We ran HSE06 on r²SCAN+rVV10 geometries on tin-doped tetragonal HfO2 (P42/nmc) with 6.25% of cation sites taken by Sn and 1.56% of O sites empty without charge compensation (stress-free, one quasi-random Hf30Sn2O63 cell) (remark: the same calculation in r2SCAN+rVV10 missed its lab check; the tetragonal cell is distorted, and is tetragonal only on average) and found that its ΔE relative to the polar Pca2_1 phase is 43.4 meV per formula unit. We ran rev-vdW-DF2//r²SCAN+rVV10 on the reaction S-H* + SiMe3(NMe2) → S-SiMe3* + HNMe2 (first ligand exchange) on Ge(100) (2×1) dimer surface, one SH and one H per dimer, SH on the same-side atom of successive dimers (1.28 nm² cell) (remark: not checked against measurements) and found that its adsorption energy before reaction (negative if bound) is -0.55 eV, its reaction energy ΔE, separated reactants → separated products is -0.42 eV, its pre-desorption reaction energy, from separated reactants to adsorbed products is -0.78 eV and its E_des of the gaseous product is 0.36 eV. We ran B3LYP-D4/C-PCM on the second transition state in the aqueous cleavage of the Ge-O bond of Ge(OH)3-OGe(OH)3 (a cluster model of GeO2) by HCl (3 further explicit waters, etchant at 1 mol/L, its parts already together, associative path; at this point: H transfer) and found that its length of the Ge–O bond to the leaving group is 1.920 Å and its imag. freq. (abs. value) is 517 cm-1. We ran rev-vdW-DF2 on SiMeCl3 adsorbed on bare Cu(111) (coverage 1.14 per nm², reacted: split into SiCH3Cl2 (on Cu) and Cl (on Cu), 1 Si-Cl bond opened) (remark: the same calculation in r2SCAN+rVV10 missed its lab check; other products may be lower) and found that its reactive chemisorption energy, gas-phase reference (negative = exothermic) is -0.94 eV.